DFT results

single Al atom adsorbed on Cu(110) at a biaxial strain of −3% by r²SCAN+rVV10 (remark: the adatom is metastable, as it's lower once it enters or rearranges the surface) → adatom–Cu bond length (shortest) at the most stable site 2.46 Å, elevation above the unadsorbed surface's outermost atom at the energetically lowest site 1.21 Å, Bader charge at the lowest-energy site 1.07 e, unsigned Hirshfeld spin moment of the adatom in its ground-state adsorption site 0.00 μ_B